{"compound": "isolated neutral H–Lu atom pair", "system": "lowest state found, E(AB) − E(A) − E(B)", "method": "scalar-relativistic PBE0", "remark": "not checked against measurements", "interaction energy (0.3 Å apart) [eV]": 484.2, "interaction energy (0.35 Å apart) [eV]": 330.1, "interaction energy (0.4 Å apart) [eV]": 233.4, "interaction energy (0.45 Å apart) [eV]": 169.1, "interaction energy (0.5 Å apart) [eV]": 124.6, "interaction energy (0.6 Å apart) [eV]": 69.96}
{"compound": "an isolated pair of neutral V and Mn atoms", "system": "lowest electronic state found, relative to the separate atoms", "method": "scalar-relativistic LDA", "remark": "not checked against measurements", "interaction energy (1.1 Å apart) [eV]": 20.15, "interaction energy (1.2 Å apart) [eV]": 7.230, "interaction energy (1.3 Å apart) [eV]": 0.170, "interaction energy (1.4 Å apart) [eV]": -3.301, "interaction energy (1.5 Å apart) [eV]": -4.687, "interaction energy (1.6 Å apart) [eV]": -4.925}
{"compound": "isolated neutral Zr–I atom pair", "system": "lowest state found, E(AB) − E(A) − E(B)", "method": "scalar-relativistic r²SCAN", "remark": "not checked against measurements", "interaction energy (0.8 Å apart) [eV]": 620.9, "interaction energy (0.9 Å apart) [eV]": 394.6, "interaction energy (1 Å apart) [eV]": 262.3}
{"compound": "isolated neutral Tl–Bi atom pair", "system": "lowest state found, E(AB) − E(A) − E(B)", "method": "scalar-relativistic PBE0", "remark": "not checked against measurements; lacks spin-orbit coupling, which matters here", "interaction energy (1.2 Å apart) [eV]": 181.7, "interaction energy (1.3 Å apart) [eV]": 117.6, "interaction energy (1.4 Å apart) [eV]": 76.59, "interaction energy (1.5 Å apart) [eV]": 50.00, "interaction energy (1.6 Å apart) [eV]": 32.62, "interaction energy (1.8 Å apart) [eV]": 13.58}
{"compound": "isolated neutral Sc–Pd atom pair", "system": "lowest state found, E(AB) − E(A) − E(B)", "method": "scalar-relativistic LDA", "remark": "not checked against measurements", "interaction energy (0.25 Å apart) [eV]": 9950.6, "interaction energy (0.3 Å apart) [eV]": 6607.1, "interaction energy (0.35 Å apart) [eV]": 4430.7, "interaction energy (0.4 Å apart) [eV]": 3094.0, "interaction energy (0.45 Å apart) [eV]": 2228.9, "interaction energy (0.5 Å apart) [eV]": 1644.9}
{"compound": "an isolated pair of neutral Cs and Bi atoms", "system": "lowest electronic state found, relative to the separate atoms", "method": "scalar-relativistic r²SCAN", "remark": "not checked against measurements; lacks spin-orbit coupling, which matters here", "interaction energy (1.2 Å apart) [eV]": 179.9, "interaction energy (1.3 Å apart) [eV]": 124.0, "interaction energy (1.4 Å apart) [eV]": 86.75, "interaction energy (1.5 Å apart) [eV]": 61.18, "interaction energy (1.6 Å apart) [eV]": 43.26, "interaction energy (1.8 Å apart) [eV]": 21.50}
{"compound": "isolated neutral Rh–Re atom pair", "system": "lowest state found, E(AB) − E(A) − E(B)", "method": "scalar-relativistic r²SCAN", "remark": "not checked against measurements; lacks spin-orbit coupling, which matters here", "interaction energy (1.8 Å apart) [eV]": 0.064, "interaction energy (2 Å apart) [eV]": -2.400, "interaction energy (2.2 Å apart) [eV]": -2.903}
{"compound": "isolated neutral Cl–Ca atom pair", "system": "lowest state found, E(AB) − E(A) − E(B)", "method": "scalar-relativistic LDA", "remark": "not checked against measurements", "interaction energy (0.45 Å apart) [eV]": 1041.8, "interaction energy (0.5 Å apart) [eV]": 786.0, "interaction energy (0.6 Å apart) [eV]": 478.3, "interaction energy (0.7 Å apart) [eV]": 312.0, "interaction energy (0.8 Å apart) [eV]": 201.5, "interaction energy (0.9 Å apart) [eV]": 127.1}
{"compound": "an isolated pair of neutral Xe and Lu atoms", "system": "lowest electronic state found, relative to the separate atoms", "method": "scalar-relativistic MP2", "remark": "not checked against measurements", "interaction energy (2.2 Å apart) [eV]": 4.402, "interaction energy (2.4 Å apart) [eV]": 2.421, "interaction energy (2.6 Å apart) [eV]": 1.261, "interaction energy (2.8 Å apart) [eV]": 0.645}
{"compound": "isolated neutral Lu–W atom pair", "system": "lowest state found, E(AB) − E(A) − E(B)", "method": "scalar-relativistic LDA", "remark": "not checked against measurements; lacks spin-orbit coupling, which matters here", "interaction energy (1.8 Å apart) [eV]": 0.876, "interaction energy (2 Å apart) [eV]": -2.118, "interaction energy (2.2 Å apart) [eV]": -2.936}
{"compound": "isolated neutral Na–Ar atom pair", "system": "lowest state found, E(AB) − E(A) − E(B)", "method": "scalar-relativistic MP2", "remark": "not checked against measurements", "interaction energy (0.4 Å apart) [eV]": 963.9, "interaction energy (0.45 Å apart) [eV]": 732.2, "interaction energy (0.5 Å apart) [eV]": 545.0, "interaction energy (0.6 Å apart) [eV]": 306.8, "interaction energy (0.7 Å apart) [eV]": 184.1, "interaction energy (0.8 Å apart) [eV]": 118.0}
{"compound": "isolated neutral Ag–Au atom pair", "system": "lowest state found, E(AB) − E(A) − E(B)", "method": "scalar-relativistic ωB97M-V", "remark": "not checked against measurements", "interaction energy (0.4 Å apart) [eV]": 8232.8, "interaction energy (0.45 Å apart) [eV]": 5726.3, "interaction energy (0.5 Å apart) [eV]": 4106.6, "interaction energy (0.6 Å apart) [eV]": 2264.5, "interaction energy (0.7 Å apart) [eV]": 1301.8, "interaction energy (0.8 Å apart) [eV]": 764.2}
{"compound": "an isolated pair of neutral Rb and Cs atoms", "system": "lowest electronic state found, relative to the separate atoms", "method": "scalar-relativistic Hartree-Fock", "remark": "not checked against measurements", "interaction energy (0.35 Å apart) [eV]": 8007.6, "interaction energy (0.4 Å apart) [eV]": 5496.3, "interaction energy (0.45 Å apart) [eV]": 3920.9, "interaction energy (0.5 Å apart) [eV]": 2907.3, "interaction energy (0.6 Å apart) [eV]": 1704.5, "interaction energy (0.7 Å apart) [eV]": 1024.4}
{"compound": "isolated neutral Be–Te atom pair", "system": "lowest state found, E(AB) − E(A) − E(B)", "method": "scalar-relativistic CCSD(T)", "remark": "not checked against measurements", "interaction energy (0.4 Å apart) [eV]": 851.4, "interaction energy (0.45 Å apart) [eV]": 634.7, "interaction energy (0.5 Å apart) [eV]": 482.1, "interaction energy (0.6 Å apart) [eV]": 283.3, "interaction energy (0.7 Å apart) [eV]": 169.8, "interaction energy (0.8 Å apart) [eV]": 105.3}
{"compound": "isolated neutral Cl–Zn atom pair", "system": "lowest state found, E(AB) − E(A) − E(B)", "method": "scalar-relativistic PBE0", "remark": "not checked against measurements", "interaction energy (1.1 Å apart) [eV]": 45.39, "interaction energy (1.2 Å apart) [eV]": 28.88, "interaction energy (1.3 Å apart) [eV]": 17.75, "interaction energy (1.4 Å apart) [eV]": 10.30, "interaction energy (1.5 Å apart) [eV]": 5.380, "interaction energy (1.6 Å apart) [eV]": 2.194}
{"compound": "isolated neutral Br–Sb atom pair", "system": "lowest state found, E(AB) − E(A) − E(B)", "method": "scalar-relativistic ωB97M-V", "remark": "not checked against measurements", "interaction energy (1.3 Å apart) [eV]": 62.39, "interaction energy (1.4 Å apart) [eV]": 41.61, "interaction energy (1.5 Å apart) [eV]": 27.20, "interaction energy (1.6 Å apart) [eV]": 17.18, "interaction energy (1.8 Å apart) [eV]": 5.532, "interaction energy (2 Å apart) [eV]": 0.216}